Simulation summary

According to EAM (force field), Al4Mg3 in C2/m (remark: doubtful: it relaxed to a cell whose proportions differ from the given one's by over 8%) has a bulk elastic modulus of 52 GPa. According to GGA-PBE, Al5Co4NbTi2 in Pm has a DOS within ~0.4 eV of EF of 0.790 states/eV per atom.